DFT results

With rev-vdW-DF2, we obtain for the band of the C-C stretch of CH2 bonded to two C (mixed with the rock of CH2 bonded to two C; the 2nd highest in wavenumber of 4 such; one mode per cell) at the reacting site after the step O-H* + Ir(EtCp)(cod) → O-Ir(cod)* + EtCpH (cod = 1,5-cyclooctadiene) on α-cristobalite SiO2(101) surface with 4.9 single silanol groups per nm² (1.6 nm² cell) (remark: such values missed their lab check in r2SCAN+rVV10; the product may have lower forms) a harm. freq. of 993 cm^-1.